r²SCAN+rVV10 gives 69.3HfO₂-25.5Al₂O₃-5.2Nb₂O₅ glass (mol%) (remark: a learned potential made the glass; this method failed its lab check; its conductivities tend to be low) a vibrational thermal conductivity at 600 K in the Allen–Feldman model of 1.04 W/mK.

r²SCAN+rVV10 predicts that amorphous Si63Li25Na12 oxide (remark: a learned potential made the glass) has an average Z*(Li) of 1.02 e, an average Z*(Na) of 1.07 e, an average Z*(O) of -1.62 e and an average Z*(Si) of 3.10 e.

r²SCAN+rVV10 gives Si₀.₅₉B₀.₃₂Al₀.₀₉O₁.₆₃₈N₀.₁₀₅ glass (remark: a learned potential made the glass) a harmonic specific heat at 100 K of 0.279 kJ/(kg K), a harmonic specific heat at 150 K of 0.433 kJ/(kg K), a harmonic specific heat at 200 K of 0.565 kJ/(kg K), a harmonic specific heat at 250 K of 0.679 kJ/(kg K), a harmonic specific heat at 300 K of 0.776 kJ/(kg K) and a harmonic specific heat at 400 K of 0.929 kJ/(kg K).

DFT-r2SCAN predicts that 81.8Ta₂O₅-18.2ZrO₂ glass (mol%) (remark: a learned potential made the glass) has a static relative permittivity of 20.421.